Simulation summary

compound	symmetry	system	method	remark	defect formation energy with E<sub>F</sub> halfway between the VBM and CBM [eV]
Na<sub>4</sub>MgTeO<sub>6</sub>	C2, monoclinic	holmium incorporated on the sodium sublattice, Wyckoff site 2b, x = 0, y = 0.16, z = 0.5, growth conditions minimizing the defect formation energy	r2SCAN with HSE06 band edges	further charges may be stable	0.53
Pb<sub>5</sub>ZrTi<sub>4</sub>O<sub>15</sub>	Cmm2, orthorhombic	aluminum incorporated on the titanium sublattice, 4e (0, 0.1, 0.45), under optimal growth conditions for forming this defect	r2SCAN with HSE06 band edges	-	0.20
BiSbTe<sub>3</sub>	P2/m, monoclinic	manganese incorporated on the antimony sublattice, growth conditions giving the lowest defect formation energy	r2SCAN+rVV10 with HSE06 band edges	further charges may be stable	0.12
Ba<sub>6</sub>SnNb<sub>4</sub>O<sub>18</sub>	R-3m, rhombohedral	aluminum incorporated on the tin sublattice, growth conditions giving the lowest defect formation energy	r2SCAN with HSE06 band edges	-	0.37
Zn<sub>2</sub>VN<sub>3</sub>	Cmc2<sub>1</sub>, orthorhombic	silicon incorporated on the vanadium sublattice, chemical potentials set by the host's decomposition products	r2SCAN with HSE06 band edges	-	1.17
M-type TbTaO4	-	Co-on-Ta substitution, in the growth that favours it most	r2SCAN with HSE06 band edges	-	0.79
Mg<sub>6</sub>Se<sub>5</sub>S	C2/m, monoclinic	selenium self-interstitial, growth conditions giving the lowest defect formation energy	r2SCAN with HSE06 band edges	further charges may be stable	2.21
Mg<sub>2</sub>(SeO<sub>3</sub>)F<sub>2</sub>	Pnma, orthorhombic	fluorine-on-oxygen antisite, 4c site at fractional coordinates (0.16, 0.25, 0.1), growth optimized for forming this defect	r2SCAN with HSE06 band edges	-	1.22
α-HfMo<sub>2</sub>O<sub>8</sub>	-	molybdenum-on-hafnium antisite, Wyckoff site 2b, x = 0, y = 0, z = 0, growth conditions minimizing the defect formation energy	r2SCAN+rVV10 with HSE06 band edges	-	0.32
Sc<sub>2</sub>In<sub>4</sub>O<sub>9</sub>	P-3c1, trigonal	chlorine incorporated on the oxygen sublattice, Wyckoff site 12g, x = 0.04, y = 0.36, z = 0.92, growth conditions minimizing the defect's E<sub>form</sub>	r2SCAN with HSE06 band edges	further charges may be stable	0.78
NaPO<sub>3</sub>	P-1, triclinic	nitrogen incorporated on the oxygen sublattice, Wyckoff 2i, x = 0.13, y = 0.91, z = 0.24, growth conditions giving the defect its lowest formation energy	r2SCAN with HSE06 band edges	further charges may be stable	1.24
tetragonal BiOCl	P4/nmm, tetragonal	tin incorporated on the bismuth sublattice, growth conditions giving the lowest defect formation energy	r2SCAN+rVV10 with HSE06 band edges	further charges may be stable	0.79
Bi<sub>4</sub>Ta<sub>2</sub>O<sub>11</sub>	P-1, triclinic	lead incorporated on the bismuth sublattice, Wyckoff 2i, x = 0.07, y = 0.05, z = 0.32, growth conditions giving the defect its lowest formation energy	r2SCAN with HSE06 band edges	-	-0.15
InNbO4	C2/m	Mg on In's site, in the growth that favours it most	r2SCAN with HSE06 band edges	-	0.64
Hf<sub>3</sub>O<sub>3</sub>N<sub>2</sub>	Cm, monoclinic	carbon incorporated on the oxygen sublattice, Wyckoff position 2a at (0.11, 0, 0.18), chemical potentials most favourable to the defect	r2SCAN with HSE06 band edges	further charges may be stable	2.51
Mg<sub>2</sub>CdO<sub>3</sub>	P-3m1, trigonal	iron incorporated on the magnesium sublattice, growth conditions giving the lowest defect formation energy	r2SCAN with HSE06 band edges	-	-0.67
monoclinic ZrO2	P21/c	interstitial Fe, in the growth that favours it most	r2SCAN with HSE06 band edges	further charges may be stable	1.50
Pb<sub>3</sub>ZrTi<sub>2</sub>O<sub>9</sub>	Pmm2, orthorhombic	titanium-on-zirconium antisite, growth conditions giving the lowest defect formation energy	r2SCAN with HSE06 band edges	Its formation energy is below zero at every Fermi level, so either the crystal takes up this defect in bulk, or a competing phase that would limit it isn't listed	-0.31
GaAl4Sb5	Imm2	Mn on Ga's site, in the growth that favours it most	r2SCAN+rVV10 with HSE06 band edges	further charges may be stable	0.54
Na<sub>2</sub>Ga<sub>2</sub>GeO<sub>6</sub>	C2/m, monoclinic	vanadium incorporated on the gallium sublattice, growth conditions giving the lowest defect formation energy	r2SCAN with HSE06 band edges	-	0.24
c-Zr<sub>3</sub>N<sub>4</sub>	-	niobium incorporated on the zirconium sublattice, chemical potentials set by the host's decomposition products	r2SCAN with HSE06 band edges	-	0.09
Hf3ZrO8	I-42m	Nb on Zr's site, in the growth that favours it most	r2SCAN with HSE06 band edges	-	-0.63
trirutile-type MgTa<sub>2</sub>O<sub>6</sub>	-	tungsten incorporated on the tantalum sublattice, growth conditions giving the lowest defect formation energy	r2SCAN with HSE06 band edges	-	-0.53
ZrTiO4	P2/c	Zr on Ti's site, in the growth that favours it most	r2SCAN with HSE06 band edges	-	0.68